First-principles data

formula	symmetry	case	theory	calculated energy gap [eV]
Rh3CoAl4	P4/mmm	-	DFT-LDA	0.00
Ru2NiAl2	I4mm	(110) surface, 8.3 Å film	optB86b-vdW	0.00